reduced-density amorphous InGaZnO4 (ρ = 4.75 g cm⁻³), O atom (bonded to 1 In and 2 Ga; 3.58 Å from the defect) at an O vacancy (charge +2; the missing O was bonded to 1 In and 2 Zn; nearest metals In at 2.3 Å, Zn at 2.5 Å, Zn at 2.8 Å, Ga at 3.2 Å and Ga at 3.4 Å) / HSE06 on r2SCAN geometries (remark: such values missed their lab check; a learned potential made the glass) / ¹⁷O NMR quadrupolar coupling parameter C_Q 4.42 MHz
decomposition of surface-bound CH3N(CH2)CH3 to surface-bound CH3N(CH)CH3 and hydrogen adatom on Ir(111) / RPBE//rev-vdW-DF2 (remark: not checked against measurements) / ΔrE for separately adsorbed species -0.19 eV
reaction Ti(NH3)* → Ti* + NH3* on N/Ti-terminated TiN(100) / r2SCAN+rVV10//rev-vdW-DF2 (remark: this method puts whole depositions too far uphill) / ΔrE for separately adsorbed species 0.25 eV
zinc-blende GaAs [F-43m], O on As's site next to a vacancy of Ga, charge 0, spin 1, about Cs symmetry, nucleus: As with 3 Ga at 2.44 to 2.46 Å, with the most spin, mean of 2 alike / r2SCAN on HSE06 geometries / quadrupole coupling constant e²qQ/h of ⁷⁵As 52.7 MHz / atomic spin population (Voronoi partitioning) 0.368 electrons
a-SiO2 with an OH site density of 4.1 sites/nm², reaction O-H* + SiMe2(NMe2)2 → O-SiMe2(NMe2)* + HNMe2 (SiMe2(NMe2)2 = bis(dimethylamino)dimethylsilane), 1.45 nm² surface unit cell / r2SCAN+rVV10 (remark: one patch of a glass that a learned potential made; the slab has a lower form) / dTS(H–N) of the bond formed in the reaction 1.02 Å / dTS(Si–O) of the bond formed in the reaction 2.20 Å / dTS(O–H) of the bond cleaved in the reaction 1.95 Å / dTS(Si–N) of the bond cleaved in the reaction 1.93 Å / lower bound on the saddle-point imaginary frequency 80 cm^-1 / ZPE contribution to the energy of the transition state measured from the separated reactants 0.21 eV
palladium silicide [P-62m], Si_Pd–V_Pd defect complex / r2SCAN + transition-state theory with r2SCAN vibrations (remark: this method missed its lab check on diffusion in compounds; its lowest form is 2 × Pd vacancy plus Si interstitial; the vibrations may not be converged with the k-points; a lower path may exist; may depend on the cell's size; the crystal distorts easily, so it may depend on the cell; may be far off, as the crystal is nearly unstable) / log₁₀ of the defect's own diffusivity parallel to c (cm²/s, not multiplied by defect concentration) at 300 °C -13.1
unsupported 8-cation-layer (110) slab cleaved from ferroelectric o-Hf0.5Zr0.5O2 (Pca21), unpassivated surfaces, +1.5% equibiaxial strain, polar direction c, Hf and Zr ordered in alternate layers / r2SCAN+rVV10 (remark: not checked against measurements) / effective CN in cation plane 1, numbered from the surface inward and averaged over both faces 5.2 / effective CN in cation plane 2, numbered from the surface inward and averaged over both faces 6.5 / effective CN in cation plane 3, numbered from the surface inward and averaged over both faces 6.8 / effective CN in cation plane 4, numbered from the surface inward and averaged over both faces 6.7
SiFI3* → SiI3* + F* on the Si-terminated TaSi2(10-12) surface / rev-vdW-DF2 (remark: not checked against measurements) / ΔrE for separately adsorbed species -0.93 eV